Calculated properties

Formula  Space group  Theory  Remark  Highest optical phonon frequency at Γ [cm⁻¹]
ScH2Br  R-3m  r2SCAN+rVV10  without LO-TO splitting  1268
SrLaCuSe3  Cmcm  r2SCAN+rVV10  without LO-TO splitting  191